Computed values

According to r2SCAN, dissolved Sn in hexagonal niobium(III) nitride in P-6m2 (rich limits set by the pure elements or spontaneous vacancies, ignoring other compounds) (remark: this method missed its lab check) has an equilibrium activation energy for diffusion by the Nb vacancy mechanism, relative to its most stable site (Nb-rich limit) of 6.56 eV and an activation energy for Nb-vacancy-mediated diffusion at equilibrium under N-rich conditions, referenced to the most stable site of 3.90 eV.
At the PBEsol on r²SCAN geometries level, dissolved Pd in tetragonal N3 Nb4 in I4/mmm (rich limits set by the pure elements or spontaneous vacancies, ignoring other compounds) (remark: the same calculation in r2SCAN missed its lab check) shows an equilibrium activation energy for diffusion by the Nb vacancy mechanism, relative to its most stable site (Nb-rich limit) of 5.28 eV and an activation energy for Nb-vacancy-mediated diffusion at equilibrium under N-rich conditions, referenced to the most stable site of 3.25 eV.